DFT results

HSE06 run on interstitial-type O defect near the boundary of non-crystalline HfO2 on non-crystalline InGaZn4O7, 0.1 Å into the amorphous HfO2 from interface 2, bonded to 1 O at charge +2, bonded to 2 Hf + 1 In at charge -2 (remark: one site in one model; the glass itself may hold the carrier; this method missed its lab check) finished: transition level above valence band of amorphous InGaZn4O7 (+2/+1) = 0.95 eV, transition level below conduction band of amorphous InGaZn4O7 (+2/+1) = 1.53 eV, transition level above valence band of amorphous HfO2 (+2/+1) = 0.96 eV, transition level below conduction band of amorphous HfO2 (+2/+1) = 4.59 eV
HISS run on interstitial-type In defect near the boundary of non-crystalline Al2O3 on non-crystalline InGaZn4O7, 4.5 Å into the amorphous Al2O3 from interface 2, bonded to 6 O at charge +3, bonded to 1 Al + 1 O at charge +1 (remark: one site in one model; one charge is only metastable; the same calculation in HSE06 missed its lab check) finished: transition level above valence band of amorphous InGaZn4O7 (+3/+2) = 4.30 eV, transition level above valence band of amorphous InGaZn4O7 (+3/+1) = 3.74 eV